Calculated properties

tetragonal Hg4MgS5(100) surface in I-4m2, 4.1 Å film by GGA-PBEsol -> specific surface energy 0.25 J/m2
In2GaAlN4 in Cm, (010) surface, 5.0 Å film by BLYP (remark: doubtful: it includes the strain energy of another functional's geometry) -> specific surface energy 1.36 J/m2
MoRu in P-6m2, (11-20) surface, 6.8 Å film by GGA-PBE (remark: doubtful: it includes the strain energy of another functional's geometry) -> specific surface energy 2.65 J/m2
rhombohedral GaInNAs(11-20) surface in R3m, 7.1 Å film by RPBE (remark: doubtful: it includes the strain energy of another functional's geometry) -> specific surface energy -0.30 J/m2
orthorhombic ScGe(001) surface in Cmcm, 9.3 Å film by GGA-PBE (remark: doubtful: it includes the strain energy of another functional's geometry) -> specific surface energy 1.12 J/m2
tetragonal NbP(110) surface in I41md, 4.7 Å film by TPSS (remark: doubtful: it includes the strain energy of another functional's geometry) -> specific surface energy 2.09 J/m2
orthorhombic CoFe2Mn(010) surface in Imm2, 8.1 Å film by PET-OMat-S (machine-learned potential) -> specific surface energy 2.42 J/m2
beta-Ge3N4 in P63/m, (0001) surface, 6.2 Å film by PET-MAD-S 1.6+D3(BJ) (machine-learned potential) -> specific surface energy 2.37 J/m2
NiCu3 in Pmmm, (110) surface, 4.1 Å film by PET-OMat-S (machine-learned potential) -> specific surface energy 1.60 J/m2
orthorhombic HfSnS3(010) surface in Pnma, 5.5 Å film by GGA-PBEsol -> specific surface energy 0.67 J/m2
cubic CoVSi(110) surface in F-43m, 3.8 Å film by r²SCAN -> specific surface energy 2.80 J/m2
cubic CoMn(110) surface in Pm-3m, 7.9 Å film by PET-OMat-S (machine-learned potential) -> specific surface energy 2.39 J/m2
C40 NbSi2(0001) surface in P6422, 6.6 Å film by MACE-MPA-0 (machine-learned potential) -> specific surface energy 1.93 J/m2
WCrN2 in I4mm, (110) surface, 7.8 Å film by SevenNet-l3i5 (machine-learned potential) -> specific surface energy 1.67 J/m2
L10 AuAg(110) surface in P4/mmm, 10.3 Å film by EAM (force field) -> specific surface energy 1.04 J/m2
orthorhombic LiSi2N3(110) surface in Cmc21, 9.2 Å film by r²SCAN -> specific surface energy 1.88 J/m2
orthorhombic KO4Cl(001) surface in Pnma, 10.9 Å film by GGA-PBEsol -> specific surface energy 0.11 J/m2
tetragonal ZrHf2CN2(110) surface in I4mm, 9.1 Å film by SevenNet-0 (machine-learned potential) -> specific surface energy 1.27 J/m2
tetragonal Cu2As(100) surface in P4/nmm, 7.5 Å film by MACE-MPA-0 (machine-learned potential) -> specific surface energy 0.72 J/m2
rhombohedral ZnBe3S2Te2(11-20) surface in R3m, 5.8 Å film by PET-OMat-S+D3(BJ) (machine-learned potential) -> specific surface energy 0.64 J/m2
trigonal Ga2InP3(11-20) surface in P3m1, 5.9 Å film by PBEsol+D3 (remark: doubtful: it includes the strain energy of another functional's geometry) -> specific surface energy 0.97 J/m2
monoclinic CuAl2(001) surface in P2/m, 19.6 Å film by r2SCAN+rVV10 (remark: doubtful: it includes the strain energy of another functional's geometry) -> specific surface energy 1.21 J/m2
hexagonal RhGe(11-20) surface in P63mc, 7.4 Å film by LDA (remark: doubtful: it includes the strain energy of another functional's geometry) -> specific surface energy 0.98 J/m2
Mn2V2O7 in C2/m, (110) surface, 15.0 Å film by GGA-PBEsol -> specific surface energy 0.63 J/m2
tetragonal V4TiSi3(101) surface in I4/mcm, 6.3 Å film by PET-OMAD-S (machine-learned potential) -> specific surface energy 2.31 J/m2
trigonal ZnCdSSe(11-20) surface in P3m1, 8.1 Å film by GGA-PBEsol -> specific surface energy 0.36 J/m2
monoclinic ZnSiO3(001) surface in C2/m, 5.5 Å film by GGA-PBEsol -> specific surface energy 0.91 J/m2
tetragonal Al3CuNiPt(110) surface in P4mm, 8.4 Å film by GGA-PBEsol -> specific surface energy 1.31 J/m2
tetragonal NiLiO2(001) surface in I41/amd, 6.2 Å film by GGA-PBE -> specific surface energy 1.17 J/m2
FeSi-type RuGe(001) surface, 9.7 Å film by LAK (remark: doubtful: it includes the strain energy of another functional's geometry) -> specific surface energy 1.48 J/m2
w-BN(11-20) surface, 8.9 Å film by GGA-PBE -> specific surface energy 2.17 J/m2
cubic AgNaO(110) surface in F-43m, 9.9 Å film by WC (remark: doubtful: it includes the strain energy of another functional's geometry) -> specific surface energy 0.18 J/m2